Computed values

orthorhombic ThLaSi3 in Cmcm, #63 by DFT (r2SCAN) -> density 6.68 g/cm³, energy above competing phases 18 meV/atom, cohesive energy 5.48 eV/atom, states at Fermi level 0.54 per eV per atom
Ti3Cu2O in P4132 by DFT (r2SCAN) -> energy of formation -1.03 eV/atom